Q: What does r2SCAN ΔSCF on r2SCAN+rVV10 geometries give for a C atom (in C9H23HfN2O; bonded to H, O and 2 C) of the adsorbed product of the step O-Hf(NEtMe)3* + iPrOH → O-Hf(NEtMe)2(OiPr)* + HNEtMe (earlier: Hf(NEtMe)4 binds at O-H and loses NEtMe as HNEtMe) on silanol-terminated SiO₂ (α-cristobalite, (101) face) with 4.9 single ≡Si–OH sites per nm² (adsorption density 0.61 nm⁻²) (remark: its lab check passed, but had no case like this; the product may have lower forms)?
A: The core-level C 1s binding energy (from the vacuum level of the adsorbate-free surface, calibrated to one measured line) is 291.74 eV.